Calculated properties

According to a mean-field microkinetic model on rev-vdW-DF2 (worse than guessing on published processes), the thermal ALD cycle MoCl5 / purge / CH3OH / purge for Mo on Mo(110) (doses: 10 Pa for 2 s then 100 Pa for 10 s, with 5 s purges) (remark: this model missed its lab check; no growth of Mo, with solid MoCl2 favoured; that may be false, as this functional puts deposition too far uphill) has a net Mo growth per cycle (100 °C) of 0.00 atoms/nm², a net Mo growth per cycle (200 °C) of 0.00 atoms/nm², a net Mo growth per cycle (300 °C) of 0.00 atoms/nm² and a net Mo growth per cycle (400 °C) of 0.00 atoms/nm². At the a mean-field microkinetic model on RPBE//rev-vdW-DF2 (worse than guessing on published processes) level, thermal ALD of Mo3Si on Si-terminated Mo3Si(110) from Mo((CH3)3CN)2(N(CH3)2)2, then SiH3CH3 (doses: 10 Pa for 2 s then 100 Pa for 10 s, with 5 s purges) (remark: this model missed its lab check; growth from the precursor alone may be false; the model has no sink for the precursor's carbon, so any that stays limits growth; saturation is unsure, as dense layers rebuild the surface; no growth of Mo3Si, with solid C favoured; that may be false, as this functional puts deposition too far uphill; not yet steady) shows a net Mo growth per cycle (100 °C) of 0.00 atoms/nm² and a net Si growth per cycle (100 °C) of 0.075 atoms/nm². According to a mean-field microkinetic model on optB88-vdW//rev-vdW-DF2 (worse than guessing on published processes), thermal ALD of MoSi2 on Si-terminated tetragonal MoSi2(112) using MoI4 and then SiH3CH3 (doses: 10 Pa for 2 s then 100 Pa for 10 s, with 5 s purges) (remark: this model missed its lab check; growth from the precursor alone may be false; saturation is unsure, as dense layers rebuild the surface; no growth of MoSi2, with solid C favoured; that may be false, as this functional puts deposition too far uphill; not yet steady) has a net Mo growth per cycle (100 °C) of 0.013 atoms/nm², a net Si growth per cycle (100 °C) of -0.010 atoms/nm², a net Mo growth per cycle (200 °C) of 0.031 atoms/nm² and a net Si growth per cycle (200 °C) of -0.0053 atoms/nm².